Computed values

## Ta3WB3 in R3m, no. 160, +1.5% uniaxial deformation along [0001]
DFT (PBEsol) results
DOS near E_F (about ±0.2 eV): 0.428 states/eV per atom
energy relative to the unstrained structure: 2.415 meV/atom
applied uniaxial stress (σ > 0 for tension): 4.199 GPa

## LaAgPb in P63mc, no. 186
DFT-LDA results
DOS near E_F (about ±0.2 eV): 0.206 states/eV per atom